| compound | theory | remark | standard deviation over sites beside voids of the energy as two hydroxyls less that as the whole molecule [eV] |
|---|---|---|---|
| one absorbed water molecule (undissociated or split into a hydroxyl pair) in amorphous InGaZnO<sub>4</sub> at a reduced mass density of 5.53 g/cm³ | HISS | a learned potential made the glass; not checked against measurements, and a related check on crystals missed | 0.35 |
| one added water molecule (whole or as two hydroxyls) in amorphous In-Ga oxide (In:Ga = 1:1) | DD-PBE0 | a learned potential made the glass; not checked against measurements, and a related check on crystals missed | 0.22 |